Computed values

## β-Si3N4, complex of a P substitutional on Si and a Ge substitutional on Si (PSi–GeSi), in the q = -1 charge state
r2SCAN results
Bader charge of N (mean over 2 atoms 5.0 Å from the defect's centre): -2.34 e

## α-cristobalite SiO2(101) with 4.9 Q³ silanols/nm², N atom (in C6H16HfN2; bonded to 2 C and Hf; one of 2 alike) of the adsorbed product of the step O-Hf(NEtMe)3* + H → O-Hf(NEtMe)2* + HNEtMe (earlier: Hf(NEtMe)4 binds at O-H and loses NEtMe as HNEtMe), surface coverage 0.61 nm⁻²
r2SCAN on r2SCAN+rVV10 geometries results
remark: the product may have lower forms
Bader charge of N (ground state): -1.31 e
Bader charge of N (with the core hole, counting its charge): -1.20 e
adsorbate's gain of Bader electrons with the core hole (which overstates the charge transfer): 0.16
range of the initial-state N 1s shifts over the like atoms (highest less lowest): 0.28 eV

## NH2/H-terminated AlN(10-10) (one NH2 on each top-layer Al, one H on each top-layer N), N atom (in C2H7AlN; bonded to 2 H and Al; accepting 2 H bonds from N, donating an H bond to N) of the adsorbed product of the step N-AlEt2* + NH3 → N-AlEt(NH2)* + C2H6 (earlier: AlEt3 monomer binds at N-H and loses Et as C2H6), surface coverage 1.08 nm⁻²
r2SCAN on r2SCAN+rVV10 geometries results
remark: the product may have lower forms
Bader charge of N (ground state): -1.61 e
Bader charge of N (with the core hole, counting its charge): -1.40 e
adsorbate's gain of Bader electrons with the core hole (which overstates the charge transfer): 0.19

## wurtzite GaN in P63mc, N on Ga's site, charge 0, atom: N with 3 Ga at 1.84 Å, 2.7 Å from the defect
r2SCAN results
Bader charge of N (ground state): -1.60 e
change in the Bader charge of N (from the perfect crystal): 0.01 e